Simulation summary

1. the reaction MoH2Cp2* → MoHCp2* + H* on Mo(110) precovered with 11.4 H per nm², 1.75 nm² cell: rev-vdW-DF2 (remark: this method missed its lab check on clean surfaces' barriers) saddle-point energy with respect to the gaseous reactant -3.02 eV
2. the gas-phase reaction Te(NCO)2 → Te(NCO) + NCO: a collision-limit estimate on CCSD(T)//PBE0-D3(BJ) (remark: not checked against measurements) log10 of the upper limit to the high-pressure-limit rate constant (s⁻¹) at 200 °C -9.0, log10 of the upper limit to the high-pressure-limit rate constant (s⁻¹) at 300 °C -4.3, log10 of the upper limit to the high-pressure-limit rate constant (s⁻¹) at 400 °C -0.9